{"compound": "HfZrO4", "space_group": "P-4m2", "system": "N substituting for O (10-fold site), 12.5% N", "method": "RPBE", "cell spin magnetic moment [μB]": 1, "max. atomic spin moment ms [μB]": 0.272}
{"compound": "tetragonal scheelite BiVO4", "space_group": "I41/a", "system": "neutral V interstitial, 24-atom cell", "method": "r2SCAN", "cell spin magnetic moment [μB]": 3, "max. atomic spin moment ms [μB]": 1.445}
{"compound": "orthorhombic HfGe2SiO8", "space_group": "Cmmm, orthorhombic", "system": "neutral Ge-site vacancy, 24-atom cell", "method": "r2SCAN", "cell spin magnetic moment [μB]": 4, "max. atomic spin moment ms [μB]": 0.599}
{"compound": "spinel CoCr2O4", "space_group": "Fd-3m, cubic", "system": "neutral antisite Cr on the Co sublattice, 28-atom cell", "method": "PBEsol", "cell spin magnetic moment [μB]": 35.1, "max. atomic spin moment ms [μB]": 3.173}
{"compound": "orthorhombic HfWO5", "space_group": "Pmm2, orthorhombic", "system": "N at the O position (site 3 of 6), 5% N", "method": "RPBE", "remark": "doubtful: the cell isn't fully relaxed", "cell spin magnetic moment [μB]": 0.031, "max. atomic spin moment ms [μB]": 0.013}
{"compound": "cubic elpasolite Cs2NaYF6", "system": "Zr at the Y position, 1 in 4", "method": "PBE", "cell spin magnetic moment [μB]": 1, "max. atomic spin moment ms [μB]": 0.792}
{"compound": "NaZnAs", "space_group": "P4/nmm", "system": "neutral Zn vacancy, under +2.25% of biaxial strain in the (001) plane, 24-atom cell", "method": "LDA", "remark": "doubtful", "cell spin magnetic moment [μB]": 0.242, "max. atomic spin moment ms [μB]": 0.016}
{"compound": "monoclinic Ge2SiN4", "space_group": "Pm, monoclinic", "system": "Al at the Ge position (site 3 of 4), 1 in 12", "method": "PBEsol+D3", "remark": "doubtful: the moment doesn't fit the electron count, so bands are partly filled on this k-mesh", "cell spin magnetic moment [μB]": 0.777, "max. atomic spin moment ms [μB]": 0.157}